First-principles data

When the reaction O-H* + MoO2Cl2 → O-MoO2Cl* + HCl at a full inhibitor layer of 2,2,6,6-tetramethyl-3,5-heptanedione (enol) (bound by Hthd + OH* → C11H19O2* + H2O; 1.4 per nm²), less one molecule per cell, on a-SiO2 with a surface OH coverage of 4.1 per nm² (1.45 nm² cell, gas at 10 Pa) is calculated with transition-state theory on ωB97M-V//r2SCAN+rVV10 (remark: not checked against measurements; one patch of a glass that a learned potential made; the slab has a lower form; with estimated vibrations), the Arrhenius parameter Ea for the rate constant from the adsorbed state at 400 °C is 0.67 eV, the base-10 logarithm of the unimolecular rate constant from the adsorbed state in s⁻¹ at 400 °C is 8.2, the log10 of the back-reaction rate constant in s⁻¹ at 400 °C is 9.4, the Arrhenius desorption energy E_des of the gaseous product, T = 400 °C is 0.38 eV, the log10 of the first-order rate constant for desorption of the gaseous product in s⁻¹ at 400 °C is 12.8 and the log10 of the fraction of impinging molecules that react at 400 °C is -2.4.
When the reaction O-H* + SiMe3(NHSiMe3) → O-SiMe3* + SiMe3(NH2) (SiMe3(NHSiMe3) = hexamethyldisilazane) on amorphous HfO2 with 6.7 OH per nm² (1.19 nm² cell, gas at 10 Pa) is calculated with transition-state theory on HSE06-D3(BJ)//r2SCAN+rVV10 (remark: r2SCAN+rVV10 missed its lab check on sticking probabilities; a lower path may exist; one patch of a glass that a learned potential made), the Arrhenius parameter Ea for the rate constant from the adsorbed state at 250 °C is 1.10 eV, the base-10 logarithm of the unimolecular rate constant from the adsorbed state in s⁻¹ at 250 °C is 0.9, the log10 of the back-reaction rate constant in s⁻¹ at 250 °C is -2.4 and the log10 of the fraction of impinging molecules that react at 250 °C is -6.2.
When the reaction Hf(NO3)4 → HfN4O12* (with its ring open) at a full inhibitor layer of acetic acid (bound by AcOH → C2H3O2* + ½ H2; 7.6 per nm²) on clean Ru(0001) (1.57 nm² cell, gas at 10 Pa) is calculated with transition-state theory on r2SCAN+rVV10 (remark: not checked against measurements; an inhibitor lifts off the surface, over an unknown barrier; includes a rearrangement of the surface; the adsorbed precursor is ionized, so this holds only at about one per cell; the inhibitors move aside, over an unknown barrier; with estimated vibrations), the Arrhenius parameter Ea for the rate constant from the adsorbed state at 250 °C is 0.44 eV, the log10 of the attempt frequency for reaction from the adsorbed state in s⁻¹ at 250 °C is 12.0 and the base-10 logarithm of the unimolecular rate constant from the adsorbed state in s⁻¹ at 250 °C is 7.7.
When the reaction HfCl4 → HfCl3* + Cl* on clean amorphous Al2O3 (1.11 nm² cell, gas at 10 Pa) is calculated with transition-state theory on ωB97M-V//r2SCAN+rVV10 (remark: r2SCAN+rVV10 missed its lab check on sticking probabilities; one patch of a glass that a learned potential made), the Arrhenius parameter Ea for the rate constant from the adsorbed state at 250 °C is 0.44 eV, the base-10 logarithm of the unimolecular rate constant from the adsorbed state in s⁻¹ at 250 °C is 8.0, the log10 of the back-reaction rate constant in s⁻¹ at 250 °C is 6.1 and the log10 of the forward rate per site in s⁻¹ at 250 °C, ignoring the reverse reaction is 4.1.
When the reaction RuCpEt(CO)2 → C9H9O2Ru* + H* (by C-H scission; RuCpEt(CO)2 = dicarbonyl(cyclopentadienyl)(ethyl)ruthenium) on bare W(110) (1.13 nm² cell, gas at 10 Pa) is calculated with transition-state theory on optB88-vdW//r2SCAN+rVV10 (remark: r2SCAN+rVV10 missed its lab check on sticking probabilities), the Arrhenius parameter Ea for the rate constant from the adsorbed state at 250 °C is 0.13 eV, the base-10 logarithm of the unimolecular rate constant from the adsorbed state in s⁻¹ at 250 °C is 11.8, the log10 of the back-reaction rate constant in s⁻¹ at 250 °C is 4.7 and the log10 of the fraction of impinging molecules that react at 250 °C is 0.0.
We ran transition-state theory on optB88-vdW//r2SCAN+rVV10 on the reaction O-H* + Ru(cymene)(chd) → O-Ru(cymene)(chd·H)* (Ru(cymene)(chd) = (1,3-cyclohexadiene)(p-cymene)ruthenium) on OH/NH-covered β-Si3N4(0001), with 6.0 OH nm⁻² and 6.0 NH nm⁻² (1.50 nm² cell, gas at 10 Pa) (remark: r2SCAN+rVV10 missed its lab check on sticking probabilities; a lower path may exist; the slab has a lower form) and found that its Arrhenius parameter Ea for the rate constant from the adsorbed state at 250 °C is 1.38 eV, its base-10 logarithm of the unimolecular rate constant from the adsorbed state in s⁻¹ at 250 °C is -0.2, its log10 of the back-reaction rate constant in s⁻¹ at 250 °C is 5.5 and its log10 of the forward rate per site in s⁻¹ at 250 °C, ignoring the reverse reaction is -5.9.
When the reaction [CH3O]* + Ru(EtCp)(dmpd) → dmpd* + [CH3O]Ru(EtCp) (Ru(EtCp)(dmpd) = (2,4-dimethylpentadienyl)(ethylcyclopentadienyl)ruthenium) at a full inhibitor layer of trimethoxy(propyl)silane (bound by Si(nPr)(OMe)3 → SiC5H13O2* + CH3O*; 1.7 per nm²), less one molecule per cell, on clean TiN(100) surface (1.78 nm² cell, gas at 10 Pa) is calculated with transition-state theory on r2SCAN+rVV10 (remark: not checked against measurements; from a constrained structure, not a true saddle; its electronic state is in doubt; with estimated vibrations), the Arrhenius parameter Ea for the rate constant from the adsorbed state at 250 °C is 2.26 eV, the log10 of the attempt frequency for reaction from the adsorbed state in s⁻¹ at 250 °C is 13.6, the base-10 logarithm of the unimolecular rate constant from the adsorbed state in s⁻¹ at 250 °C is -8.2 and the log10 of the fraction of impinging molecules that react at 250 °C is -21.0.